Calculated properties

formula; space group; system; method; remark; result
4H-SiC; P63mc; interstitial B, in the lowest form on its migration path; PBEsol; not checked against measurements; "relaxation volume in charge state +1 with the Fermi level at the valence band maximum 2.7 Å³; relaxation volume in charge state +1 with the Fermi level at the conduction band minimum 2.9 Å³"
diamond cubic silicon; Fd-3m, cubic; Sn substitutional next to a C substitutional (SnSi–CSi), in its lowest form at each charge; r2SCAN; -; "defect relaxation volume for q = 0 -12.2 Å³; strain derivative of the formation energy in charge state 0 under tensile biaxial strain in the (001) plane 93 meV/%; strain derivative of the defect formation energy for uniaxial stress along [110] (tensile strain positive), charge state 0, minimum over defect orientations 37 meV/%; dE_f/dε for uniaxial stress ∥ [110] (ε > 0 in tension, q = 0, max. over orientations) 51 meV/%"